First-principles data

PBEsol gives Al1 O6 Sc1 Y2 (space group No. 187) an elastic constant C13 of 126.5 GPa, an elastic constant C33 of 253.0 GPa, an elastic constant C44 of 99.92 GPa, a Poisson's ratio (Hill average) of 0.305, a longitudinal speed of sound in a polycrystal of 7.726 km/s and a transverse speed of sound in a polycrystal of 4.093 km/s.